Calculated properties

Within GGA-PBEsol, a substitutional vanadium dopant in diamond (C) (charge +1, V relaxed off the site) (remark: from a small supercell, whose images affect the defect strongly) is found to have an on-site force constant of V along the softest direction of 24.9 eV/Å², an intermediate principal on-site spring constant k<sub>mid</sub> of vanadium of 57.7 eV/Å² and an on-site IFC of V (stiffest axis) of 57.7 eV/Å².

A vanadium-on-Ga substitution in cubic GaAs (neutral, 2 unpaired electrons) was studied in HSE (remark: from a small supercell, whose images affect the defect strongly), where its V self-force constant (same in all directions) equals 11.7 eV/Å².

Within HSE, a vanadium-on-Al substitution in B3 AlAs (neutral, 2 unpaired electrons) is found to have a V self-force constant (same in all directions) of 11.4 eV/Å².

A vanadium-on-Ga substitution in ZnInGaO<sub>4</sub> in #160 (ordered model, charge +2) was studied in r²SCAN, where its on-site force constant of V along the softest direction equals 22.4 eV/Å², its intermediate principal on-site spring constant k<sub>mid</sub> of vanadium equals 40.8 eV/Å² and its on-site IFC of V (stiffest axis) equals 40.8 eV/Å².

Within r²SCAN, V on Al's site in α-Al2O3 in R-3c (charge -1, 3 unpaired electrons) is found to have an on-site force constant of V along the softest direction of 22.5 eV/Å², an intermediate principal on-site spring constant k<sub>mid</sub> of vanadium of 26.1 eV/Å² and an on-site IFC of V (stiffest axis) of 26.1 eV/Å².

Within GGA-PBEsol, a vanadium-on-Al substitution in wurtzite AlN (charge +2) is found to have an on-site force constant of V along the softest direction of 31.4 eV/Å², an intermediate principal on-site spring constant k<sub>mid</sub> of vanadium of 37.2 eV/Å² and an on-site IFC of V (stiffest axis) of 37.2 eV/Å².